Calculated properties

Compound & Space group & Case & Functional & Typical spacing from one chlorine atom to the closest other chlorine atom [angstrom] & Typical separation of Cl from its nearest Ti neighbour [angstrom] & Typical separation of Cl from its nearest Si neighbour [angstrom] & Typical spacing from one titanium atom to the closest other titanium atom [angstrom] & Typical separation of Ti from its nearest Si neighbour [angstrom] & Typical spacing from one silicon atom to the closest other silicon atom [angstrom] \\
\hline
TiSi$_{2}$ & Fddd & random distribution of Cl on the Si sublattice, 11.9 per 100 lattice sites, or 18% of the Si sites & PBEsol & 2.87 & 2.45 & 2.71 & 3.12 & 2.55 & 2.46 \\